Computed values

compound  symmetry  theory  hole Fermi surface complexity factor (HSE06)  HSE06 hole effective mass along the lightest direction [m₀]  maximum effective mass of holes over all directions with the HSE06 hybrid functional [m₀]  minimum vertical separation between the two highest valence bands near the VBM (HSE06) [eV]  assured valence-band Fermi surface complexity factor N_v*K* from HSE06  assured hole DOS mass m_dh calculated with the HSE06 hybrid functional [m₀]
TlCuZrSe3  Cmcm  HSE06 hybrid DFT  3.3  0.22  24.57  0.19  2.9  0.93